MACE-MPA-0 (machine-learned potential) run on VCr₃Si₄ (R3, No. 146) finished: elastic constant C44 = 96.79 GPa